Simulation summary

formula; functional; remark; activation barrier of the forward step, referenced to the local minimum just before the saddle point [eV]; Ea,rev from the local minimum directly following the TS [eV]
breakdown of CHOH already adsorbed on rhodium (211) into CH* and OH*; non-spin-polarized r²SCAN+rVV10//rev-vdW-DF2; "the same calculation in rev-vdW-DF2 missed its lab check; these minima needn't be the lowest"; 0.272; 1.668